DFT results

| compound | functional | density of electronic states g(E) within roughly 0.2 eV on either side of the Fermi level [states/eV per atom] | spin polarization ratio near the Fermi energy [%] | maximum spin magnetic moment on a single atom [μ_B] |
|---|---|---|---|---|
| D019 WCo3 | AM05 | 0.768 | -5.62 | 0.342 |